{"formula": "In2Pd7Ba3", "sg": "C2/m", "xc": "DFT (r2SCAN)", "near-Fermi-level density of states (DOS, window half-width ≈ 0.4 eV) [states/eV per atom]": 0.410}
{"formula": "Al2Ag2Sr (100)", "sg": "I4/mmm", "case": "8.7 Å thick film", "xc": "rev-vdW-DF2", "remark": "doubtful: it includes the strain energy of another functional's geometry", "surface formation energy [J m-2]": 1.03}
{"formula": "LiCsSeO4 (110)", "sg": "F-43m", "case": "11.5 Å thick film", "xc": "DFT (r2SCAN)", "conduction band minimum below the vacuum level [eV]": 1.99}
{"formula": "Cu4YLaSi4", "sg": "Cmmm", "xc": "DFT (PBEsol)", "E_f [eV per atom]": -0.64}
{"formula": "Sc3Ba4O10", "sg": "I4/mmm", "case": "neutral missing Ba atom (9-fold site), 34 atoms per supercell", "xc": "hybrid DFT (HSE06)", "near-Fermi-level density of states (DOS, window half-width ≈ 0.4 eV) [states/eV per atom]": 0.758}
{"formula": "full-Heusler Ru2TiSi (110)", "case": "14.7 Å thick film", "xc": "optB88-vdW", "near-Fermi-level density of states (DOS, window half-width ≈ 0.2 eV) [states/eV per atom]": 0.297}
{"formula": "MgMo2Si2", "sg": "P4/mbm", "case": "(100) surface, 6.6 Å film", "xc": "r2SCAN+SOC", "surface formation energy [J m-2]": 2.60}
{"formula": "BiPt12Mg3", "sg": "P4/mmm", "xc": "hybrid DFT (HSE06)", "near-Fermi-level density of states (DOS, window half-width ≈ 0.4 eV) [states/eV per atom]": 0.523}
{"formula": "Gd2S3-type Sc2O3 (100)", "sg": "Pnma", "case": "11.2 Å thick film", "xc": "DFT (PBEsol)", "conduction band minimum below the vacuum level [eV]": 4.06}
{"formula": "PdSeI2 (100)", "sg": "P-1", "case": "12.3 Å thick film", "xc": "DFT (PBEsol)", "conduction band minimum below the vacuum level [eV]": 5.20}
{"formula": "Zn2CdPbSe4 (100)", "sg": "I-4", "case": "9.2 Å thick film", "xc": "vdW-DF2", "E_vac − E_VBM [eV]": 5.89}
{"formula": "WNbS3Se", "sg": "P21/m", "case": "two-dimensional (2D) nanosheet, layer number N = 1", "xc": "r2SCAN+D3(BJ)", "cleavage energy E_cl [J m-2]": 0.47}
{"formula": "Al2Ga5As7", "sg": "Imm2", "case": "Si-on-Ga substitution (site 3 of 3), 1 of 10 replaced", "xc": "hybrid DFT (HSE06)", "remark": "doubtful: it includes the strain energy of another functional's geometry", "substitution energy [eV]": 1.89}
{"formula": "Heusler Fe2MnSi", "case": "Ag-on-Mn substitution, 1 of 8 replaced", "xc": "DFT (r2SCAN)", "remark": "doubtful", "near-Fermi-level density of states (DOS, window half-width ≈ 0.4 eV) [states/eV per atom]": 0.670, "DOS spin polarization near E_F [%]": 53.21, "cell spin magnetic moment [Bohr magnetons]": 24, "largest atomic spin magnetic moment [Bohr magnetons]": 2.770}
{"formula": "MnCaSrSe3", "sg": "Cmcm", "case": "Ag-on-Mn substitution, 1 of 6 replaced", "xc": "TM", "remark": "not the ground state", "cell spin magnetic moment [Bohr magnetons]": 24, "largest atomic spin magnetic moment [Bohr magnetons]": 4.138}
{"formula": "Zr6HfSc", "sg": "P-6m2", "case": "neutral antisite Hf on the Zr sublattice (site 2 of 2), 24 atoms per supercell", "xc": "DFT (r2SCAN)", "near-Fermi-level density of states (DOS, window half-width ≈ 0.4 eV) [states/eV per atom]": 0.847}
{"formula": "Sc3PtNi2", "sg": "P4/mmm", "case": "Lu substituting for Sc (8-fold site), 1 in 12", "xc": "AM05", "remark": "doubtful: it includes the strain energy of another functional's geometry", "substitution energy [eV]": 0.12}
{"formula": "ordered Cd0.5Zn0.5O (010)", "sg": "Pna21", "case": "6.9 Å thick film", "xc": "HSEsol", "E_vac − E_VBM [eV]": 6.68}
{"formula": "Ti6C2N (100)", "sg": "P42/mnm", "case": "5.0 Å thick film", "xc": "SevenNet-0 (machine-learned potential)", "surface formation energy [J m-2]": 2.37}
{"formula": "In5Ni2Zr", "sg": "C2/m", "case": "Fe-on-Ni substitution, 1 of 8 replaced", "xc": "PET-OMat-S (machine-learned potential)", "substitution energy [eV]": 0.92}
{"formula": "AuV8 (100)", "sg": "I4/mmm", "case": "17.7 Å thick film", "xc": "DFT (r2SCAN)", "remark": "doubtful: a missing or small moment may come from starting with too little spin, or none", "near-Fermi-level density of states (DOS, window half-width ≈ 0.2 eV) [states/eV per atom]": 1.132}
{"formula": "TaW5Mo", "sg": "Fmm2", "case": "V substituting for W (site 1 of 5), 20% V", "xc": "vdW-DF2", "near-Fermi-level density of states (DOS, window half-width ≈ 0.4 eV) [states/eV per atom]": 0.575}
{"formula": "SnAs (10-10)", "sg": "P63/mmc", "case": "13.7 Å thick film", "xc": "DFT (r2SCAN)", "average nearest-neighbor distance ⟨d_NN⟩ [Å]": 2.839, "film thickness measured between the outermost atomic centers [Å]": 12.70, "minimum interatomic distance [Å]": 2.765}
{"formula": "Ga8PdMg2", "sg": "Cmmm", "case": "Pb-on-Ga substitution (site 1 of 3), 1 of 24 replaced", "xc": "optB88-vdW", "near-Fermi-level density of states (DOS, window half-width ≈ 0.4 eV) [states/eV per atom]": 0.365}